Simulation summary

orthorhombic Mo3Al2O12 (Pbcn, no. 60)
functional: r²SCAN, harmonic
lowest optical phonon at Γ (negative if imaginary) by r2SCAN: 15 cm⁻¹
highest phonon at Γ without the LO shift by r2SCAN: 1042 cm⁻¹
lowest phonon among the waves that double the cell (negative if imaginary) by r2SCAN: 17 cm⁻¹
most imaginary phonon (negative, or 0 if there is none) by r2SCAN: 0 cm⁻¹
top of the phonon spectrum by r2SCAN: 1044 cm⁻¹
mean phonon frequency by r2SCAN: 429 cm⁻¹